Simulation summary

Within r²SCAN, orthorhombic LuY$_4$Co$_4$Al$_3$ [No. 26] is found to have a formation energy of -0.23 eV per atom.
tetragonal Li$_3$Cd$_2$Zn$_2$NbS$_8$ [No. 81] was studied in r²SCAN, where its volumetric mass density equals 3.41 g/cm3, its energy relative to competing phases equals 58 meV per atom and its cohesive energy equals 3.56 eV per atom.
In experiments on GeS2 (amorphous), the optical gap is 3.07 eV. Within r²SCAN+rVV10, low-temperature germanium disulfide [No. 43] is found to have a computed band gap of 2.72 eV.
monoclinic Nb$_5$Rh$_6$Sb$_6$ [No. 8] was studied in r²SCAN, where its bulk modulus B$_0$ equals 154 GPa.
Within r²SCAN+U+rVV10, triclinic CuMgTe$_2$Se$_2$O$_{10}$ [No. 2] is found to have a G of 26 GPa and an elastic modulus (E) of 65 GPa.
Within HSE, orthorhombic CaGaB$_3$O$_7$ [No. 67] is found to have a net magnetic moment μ of 0.00 μB per atom.
Mg9Te2Se5S2 [Pmn21] was studied in r²SCAN, where its volume equals 26.9 Å3/atom.
layered monoclinic germanium diselenide was studied in r²SCAN+rVV10, where its bulk modulus B$_0$ equals 14 GPa.
Within r²SCAN, Be2B2O5 [Fdd2] is found to have a net magnetic moment μ of 0.00 μB per atom.
monoclinic SrIr$_3$O$_6$ [No. 12] was studied in r²SCAN, where its G equals 53 GPa and its elastic modulus (E) equals 138 GPa.
orthorhombic HfTa$_3$Si$_2$ [No. 42] was studied in r²SCAN, where its bulk modulus B$_0$ equals 206 GPa.
Within HSE, orthorhombic Tl$_3$Y$_5$O$_{12}$ [No. 32] is found to have a computed band gap of 2.49 eV.
Within r²SCAN+rVV10, monoclinic Rh$_2$RuS$_4$ [No. 12] is found to have a formation energy of -0.56 eV per atom.
Within r²SCAN, the (001) surface of Au2Hf3Zr4N6 [I4mm] is found to have a r²SCAN adsorption energy of F of -2.47 eV.
monoclinic Tl$_3$GeS$_3$ [No. 12] was studied in vdW-DF3-opt2, where its computed E$_g$ (direct) equals 0.87 eV.
Within r²SCAN+rVV10, tetragonal Li$_6$Cd$_2$ZnSi$_3$Se$_{12}$ [No. 82] is found to have a G of 16 GPa and an elastic modulus (E) of 43 GPa.